{"formula": "a single Cu adatom on Cu(100) with Ge in a quarter of its top layer", "xc": "r2SCAN+rVV10", "remark": "the added element's arrangement is assumed", "minimum adatom–Cu distance at the TS of the lowest-barrier hop [Å]": 2.28, "height above the topmost atom of the clean surface at the saddle point of the lowest-barrier hop [Å]": 1.68, "QTAIM (Bader) charge at the saddle point of the lowest-barrier hop [e]": 0.06, "magnitude of the adatom's Hirshfeld spin moment at the transition state of the lowest-barrier hop [μB]": 0.00}